Simulation summary

Within DFT-r2SCAN, GaPd4Y5 in #123 is found to have an Y 4d orbital occupancy per atom of 2.0, a band center ε_4d − E_F of occupied Y states of -2.36 eV, a Pd 4d orbital occupancy per atom of 9.3, a band center ε_4d − E_F of occupied Pd states of -3.39 eV, a Ga 4s orbital occupancy per atom of 1.2 and a band center ε_4s − E_F of occupied Ga states of -6.34 eV.

Within r2SCAN+rVV10, C18H14Cl2PdS2 in P-1 is found to have a Pd 4d orbital occupancy per atom of 8.9, an occupied Pd 4d band center relative to the valence band maximum of -1.95 eV, a C 2p orbital occupancy per atom of 3.1, a H 1s orbital occupancy per atom of 0.7, an occupied H 1s band center relative to the valence band maximum of -5.63 eV and a S 3p orbital occupancy per atom of 3.8.

Mn9YSi4 in #140 was studied in DFT-r2SCAN, where its Y 4d orbital occupancy per atom equals 2.1, its band center ε_4d − E_F of occupied Y states equals -2.48 eV, its Mn 3d orbital occupancy per atom equals 5.8, its band center ε_3d − E_F of occupied Mn states equals -2.66 eV, its Si 3p orbital occupancy per atom equals 3.3 and its band center ε_3p − E_F of occupied Si states equals -3.92 eV.

CaFeO2I in C2/m was studied in r2SCAN+U, where its Fe 3d orbital occupancy per atom equals 5.7, its occupied Fe 3d band center relative to the valence band maximum equals -6.41 eV, its O 2p orbital occupancy per atom equals 5.2, its occupied O 2p band center relative to the valence band maximum equals -3.47 eV, its I 5p orbital occupancy per atom equals 5.7 and its occupied I 5p band center relative to the valence band maximum equals -1.52 eV.

Within DFT-r2SCAN, K3ErV2O8 in P-3m1 is found to have a K 3p orbital occupancy per atom of 6.0, an occupied K 3p band center relative to the valence band maximum of -11.38 eV, an Er 5d orbital occupancy per atom of 1.2, an occupied Er 5d band center relative to the valence band maximum of -2.56 eV, a V 3d orbital occupancy per atom of 3.0 and an occupied V 3d band center relative to the valence band maximum of -2.77 eV.

Within r2SCAN+rVV10, C6ON2S4F in #36 is found to have a C 2p orbital occupancy per atom of 2.2, a band center ε_2p − E_F of occupied C states of -7.07 eV, an O 2p orbital occupancy per atom of 4.6, a band center ε_2p − E_F of occupied O states of -4.66 eV, a N 2p orbital occupancy per atom of 3.3 and a band center ε_2p − E_F of occupied N states of -5.43 eV.

In3Pd4Sr2Sb in #115 was studied in DFT-r2SCAN, where its Sb 5s orbital occupancy per atom equals 1.6, its band center ε_5s − E_F of occupied Sb states equals -9.72 eV, its Sb 5p orbital occupancy per atom equals 3.6 and its band center ε_5p − E_F of occupied Sb states equals -3.23 eV.

Within DFT-r2SCAN, Al2CuLi2 in #166 is found to have a Cu 3d orbital occupancy per atom of 9.7, a band center ε_3d − E_F of occupied Cu states of -3.97 eV, an Al 3p orbital occupancy per atom of 2.7 and a band center ε_3p − E_F of occupied Al states of -3.18 eV.

Bi4AgLa2 in #115 was studied in r2SCAN+rVV10, where its La 5d orbital occupancy per atom equals 2.1, its La 4f orbital occupancy per atom equals 0.2, its band center ε_4f − E_F of occupied La states equals -1.10 eV, its Ag 4d orbital occupancy per atom equals 9.7, its band center ε_4d − E_F of occupied Ag states equals -5.08 eV and its Bi 6s orbital occupancy per atom equals 1.7.

Within r2SCAN+rVV10, Rb6TeI2Br2 in #12 is found to have an I 5p orbital occupancy per atom of 5.7, an occupied I 5p band center relative to the valence band maximum of -2.32 eV, a Br 4p orbital occupancy per atom of 5.8 and an occupied Br 4p band center relative to the valence band maximum of -2.85 eV.

Sn3InNi4Ca2 in #115 was studied in DFT-r2SCAN, where its Ni 3d orbital occupancy per atom equals 9.0, its band center ε_3d − E_F of occupied Ni states equals -1.69 eV, its In 5s orbital occupancy per atom equals 1.3, its band center ε_5s − E_F of occupied In states equals -5.84 eV, its In 5p orbital occupancy per atom equals 2.4 and its band center ε_5p − E_F of occupied In states equals -3.13 eV.

Al2Co in #227 was studied in DFT-r2SCAN, where its Co 3d orbital occupancy per atom equals 8.1, its band center ε_3d − E_F of occupied Co states equals -1.79 eV, its Al 3p orbital occupancy per atom equals 2.2 and its band center ε_3p − E_F of occupied Al states equals -4.32 eV.

CePd6Cd in P4/mmm was studied in DFT-r2SCAN, where its Cd 4d orbital occupancy per atom equals 10 and its band center ε_4d − E_F of occupied Cd states equals -8.75 eV.

Within DFT-r2SCAN, AgIrNa2H6 in #164 is found to have an Ir 5d orbital occupancy per atom of 8.2, an occupied Ir 5d band center relative to the valence band maximum of -1.98 eV, an Ag 4d orbital occupancy per atom of 9.9, an occupied Ag 4d band center relative to the valence band maximum of -2.65 eV, a H 1s orbital occupancy per atom of 1.3 and an occupied H 1s band center relative to the valence band maximum of -3.28 eV.

Within DFT-r2SCAN, Ir5Ti in #65 is found to have a Ti 3d orbital occupancy per atom of 2.8, a band center ε_3d − E_F of occupied Ti states of -2.70 eV, an Ir 5d orbital occupancy per atom of 7.9 and a band center ε_5d − E_F of occupied Ir states of -3.54 eV.

Within DFT-r2SCAN, Pt3CoLa4 in #25 is found to have a La 5d orbital occupancy per atom of 2.2, a band center ε_5d − E_F of occupied La states of -2.42 eV, a La 4f orbital occupancy per atom of 0.2, a band center ε_4f − E_F of occupied La states of -2.13 eV, a Pt 5d orbital occupancy per atom of 8.9 and a band center ε_5d − E_F of occupied Pt states of -3.41 eV.

Within DFT-r2SCAN, AgCu2GeS4 in I-42m is found to have an Ag 4d orbital occupancy per atom of 9.8, a band center ε_4d − E_F of occupied Ag states of -3.54 eV, a Cu 3d orbital occupancy per atom of 9.6, a band center ε_3d − E_F of occupied Cu states of -2.05 eV, a Ge 4s orbital occupancy per atom of 1.2 and a band center ε_4s − E_F of occupied Ge states of -10.50 eV.

Within DFT-r2SCAN, K2CdSn in Cmcm is found to have a K 3p orbital occupancy per atom of 6.0, an occupied K 3p band center relative to the valence band maximum of -15.34 eV, a Cd 4d orbital occupancy per atom of 10, an occupied Cd 4d band center relative to the valence band maximum of -9.03 eV, a Sn 5s orbital occupancy per atom of 1.7 and an occupied Sn 5s band center relative to the valence band maximum of -6.46 eV.

Zr5Sb3N in P63/mcm was studied in DFT-r2SCAN, where its Zr 4d orbital occupancy per atom equals 3.2, its band center ε_4d − E_F of occupied Zr states equals -2.56 eV, its Sb 5s orbital occupancy per atom equals 1.5, its band center ε_5s − E_F of occupied Sb states equals -10.63 eV, its Sb 5p orbital occupancy per atom equals 3.5 and its band center ε_5p − E_F of occupied Sb states equals -4.03 eV.

Within DFT-r2SCAN, Al5ZrY4 in #123 is found to have an Y 4d orbital occupancy per atom of 2.2, a band center ε_4d − E_F of occupied Y states of -2.16 eV, a Zr 4d orbital occupancy per atom of 3.3, a band center ε_4d − E_F of occupied Zr states of -1.90 eV, an Al 3p orbital occupancy per atom of 2.2 and a band center ε_3p − E_F of occupied Al states of -2.39 eV.

Within DFT-r2SCAN, Ba3Al2SnSi in Imm2 is found to have a Sn 5p orbital occupancy per atom of 3.7, a band center ε_5p − E_F of occupied Sn states of -1.75 eV, a Si 3p orbital occupancy per atom of 3.7 and a band center ε_3p − E_F of occupied Si states of -1.74 eV.

Within DFT-r2SCAN, Ba2NdBiO6 in C2/m is found to have a Bi 6p orbital occupancy per atom of 1.1, an occupied Bi 6p band center relative to the valence band maximum of -3.34 eV, an O 2p orbital occupancy per atom of 5.1 and an occupied O 2p band center relative to the valence band maximum of -1.24 eV.

Within DFT-r2SCAN, Al5CrLa in #123 is found to have a La 5d orbital occupancy per atom of 2.9, a band center ε_5d − E_F of occupied La states of -2.42 eV, a La 4f orbital occupancy per atom of 0.1, a band center ε_4f − E_F of occupied La states of -1.37 eV, a Cr 3d orbital occupancy per atom of 5.2 and a band center ε_3d − E_F of occupied Cr states of -2.03 eV.

Within r2SCAN+rVV10, PtAgNaBr6 in #163 is found to have an Ag 4d orbital occupancy per atom of 9.9, an occupied Ag 4d band center relative to the valence band maximum of -2.39 eV, a Pt 5d orbital occupancy per atom of 8.3, an occupied Pt 5d band center relative to the valence band maximum of -3.51 eV, a Br 4p orbital occupancy per atom of 5.4 and an occupied Br 4p band center relative to the valence band maximum of -2.01 eV.

Zr2Au2Ga3 in Cmcm was studied in DFT-r2SCAN, where its Zr 4d orbital occupancy per atom equals 3.1, its band center ε_4d − E_F of occupied Zr states equals -2.17 eV, its Au 5d orbital occupancy per atom equals 9.6, its band center ε_5d − E_F of occupied Au states equals -5.32 eV, its Ga 4s orbital occupancy per atom equals 1.2 and its band center ε_4s − E_F of occupied Ga states equals -6.88 eV.

ScIrSb in F-43m was studied in DFT-r2SCAN, where its Sc 3d orbital occupancy per atom equals 1.8, its band center ε_3d − E_F of occupied Sc states equals -2.02 eV, its Ir 5d orbital occupancy per atom equals 8.2, its band center ε_5d − E_F of occupied Ir states equals -2.48 eV, its Sb 5s orbital occupancy per atom equals 1.6 and its band center ε_5s − E_F of occupied Sb states equals -9.90 eV.

Within DFT-r2SCAN, SnGa2Pd7 in #139 is found to have a Sn 5s orbital occupancy per atom of 1.4, a band center ε_5s − E_F of occupied Sn states of -7.88 eV, a Sn 5p orbital occupancy per atom of 2.4 and a band center ε_5p − E_F of occupied Sn states of -4.20 eV.

MgCa2SbN in #123 was studied in DFT-r2SCAN, where its Sb 5s orbital occupancy per atom equals 1.8, its band center ε_5s − E_F of occupied Sb states equals -9.15 eV, its Sb 5p orbital occupancy per atom equals 4.9, its band center ε_5p − E_F of occupied Sb states equals -2.22 eV, its N 2p orbital occupancy per atom equals 4.9 and its band center ε_2p − E_F of occupied N states equals -2.39 eV.

Within r2SCAN+rVV10, WTaTe4 in #8 is found to have a Te 5p orbital occupancy per atom of 4.1 and a band center ε_5p − E_F of occupied Te states of -3.10 eV.

CrH16C8O2Br2 in P-1 was studied in r2SCAN+rVV10, where its Cr 3d orbital occupancy per atom equals 4.5, its occupied Cr 3d band center relative to the valence band maximum equals -1.66 eV, its H 1s orbital occupancy per atom equals 0.6, its occupied H 1s band center relative to the valence band maximum equals -6.73 eV, its C 2p orbital occupancy per atom equals 2.7 and its occupied C 2p band center relative to the valence band maximum equals -6.85 eV.

Within DFT-r2SCAN, Cu2GdO4 in #88 is found to have an O 2p orbital occupancy per atom of 5.0 and an occupied O 2p band center relative to the valence band maximum of -3.46 eV.

ordered Zr0.75Ti0.25N in #166 was studied in DFT-r2SCAN, where its Zr 4d orbital occupancy per atom equals 2.4, its band center ε_4d − E_F of occupied Zr states equals -4.40 eV, its Ti 3d orbital occupancy per atom equals 2.5, its band center ε_3d − E_F of occupied Ti states equals -3.54 eV, its N 2p orbital occupancy per atom equals 4.2 and its band center ε_2p − E_F of occupied N states equals -5.32 eV.